According to r2SCAN+rVV10, MnRb$_{2}$F$_{8}$ [Pnma, No. 62] (remark: the magnetic order is undecided) has a net magnetization of 0.09 μB/atom.
According to HSE06, Ag2ZnSiO4 [I-4] has a net magnetization of 0.00 μB/atom.
According to HSE06, Pb5Bi2Te8 [P-3m1] has a net magnetization of 0.00 μB/atom.
At the r2SCAN+rVV10 level, BaO$_{4}$ [C2/c, No. 15] shows a net magnetization of 0.40 μB/atom.
According to r2SCAN+D4, CdSb$_{4}$Se$_{7}$ [P$\bar{3}$m1, No. 164] has a net magnetization of 0.00 μB/atom.
At the HSE06+D3 level, Mo$_{2}$TeSe$_{3}$ [P3m1, No. 156] shows a net magnetization of 0.00 μB/atom.
According to PBEsol, Y$_{8}$Si$_{11}$ [Imm2, No. 44] has a net magnetization of 0.00 μB/atom.
At the r2SCAN level, Ge$_{3}$As$_{2}$Te$_{6}$ [R$\bar{3}$m, No. 166] shows a net magnetization of 0.00 μB/atom.